Computed values

## Mn2Pd8Zn [C2/m]
r²SCAN results
atomic volume: 15 Å^3/atom

## Mg5Nb3N8 [R-3m]
r²SCAN results
spectral extent of optical hyperbolicity: 0.06 eV
average interband dielectric loss factor ε″ over the 800–2500 nm band: 1.2

## Pr2B5 [C2/c]
r²SCAN results
shear modulus G: 70.4 GPa
Young's modulus: 176 GPa
Poisson's ratio (μ): 0.25
volumetric mass density: 5.70 g/cm3
inverse volume compressibility: 115 GPa
universal elastic anisotropy index: 3.5

## Rb2NpF7 [C2/c]
r²SCAN results
atomic volume: 16 Å^3/atom